{"compound": "Sn3Ge4", "space_group": "R-3m", "method": "DFT-r2SCAN", "density of states within about 0.4 eV of the Fermi energy [states/eV per atom]": 0.052}
{"compound": "SrNiGa3", "space_group": "I4mm", "method": "DFT-PBEsol", "mean atomic volume [Å³ per atom]": 18.7}
{"compound": "Au2Pt", "space_group": "Immm", "method": "DFT-HSE06", "calculated bandgap [eV]": 0.00}
{"compound": "K2VMnF6", "space_group": "Fm-3m", "method": "DFT-HSE06", "ΔEf [eV/atom]": -3.04}